Simulation summary

compound; space group; case; method; result
Heusler Co2FeGe; Fm-3m; Zr_Fe center, 1 out of 8; r2SCAN meta-GGA; "density of states within about 0.4 eV of the Fermi level 0.276 states/eV per atom; spin polarisation near the Fermi level 28.69 %; net spin moment of the cell 44 μB; largest spin moment on one atom 3.090 μB"
ZnNiCoZr; F-43m; -; HSE06 hybrid DFT; density of states within about 0.4 eV of the Fermi level 0.564 states/eV per atom